Simulation summary

- GB diffusion of Bi in the Σ5 (310)[001] symmetric tilt GB of fcc Rh: r²SCAN (remark: this method missed its lab check) energy penalty for substitutional occupancy by Bi relative to its most stable state there 0.00 eV, relative energy of the substitutional Bi–vacancy pair on Rh sites, referenced to the most stable Bi state there 0.46 eV, relative energy of the Bi interstitial or interstitialcy, referenced to the most stable Bi state there 0.96 eV